Computed values

α-cristobalite SiO2(101) with 4.9 F per nm², ligand transfer F* + B(CH3)3 → CH3* + BF(CH3)2, which hands CH3 to a top Si atom (originally bonded to 3 O and 1 F), 1.63 nm² cell by r²SCAN+rVV10 => C-Si distance at the transition state (a bond that the reaction forms) 2.09 Å, B-F distance at the transition state (a bond that the reaction forms) 1.57 Å, B-C distance at the transition state (a bond that the reaction breaks) 1.82 Å, F-Si distance at the transition state (a bond that the reaction breaks) 1.79 Å, lower bound on the transition state's imaginary frequency 209 cm-1